{"compound": "bare Ag(111) surface", "system": "ordered monolayer of the thiol C4H10S (R-SH → RS* + ½ H2, R = butyl)", "method": "BEEF-vdW on rev-vdW-DF2 geometries", "remark": "not checked against measurements; without the metal adatoms that real thiolates bind; a small difference, which magnifies errors", "incremental reaction energy per added molecule (3.97 → 4.63 nm⁻², negative if exothermic) [eV]": 0.0, "incremental reaction energy per added molecule (4.63 → 5.56 nm⁻², negative if exothermic) [eV]": -0.5}